First-principles data

hexagonal BaCdOSe in P63mc, hexagonal | PBEsol | min. optical phonon freq. at Γ (imag. as negative) 41.51 cm-1 | orientationally averaged electronic relative permittivity ε_r,∞ 5.664 | n_avg (long-wavelength limit, mean over directions) 2.380 | n_e − n_o -0.275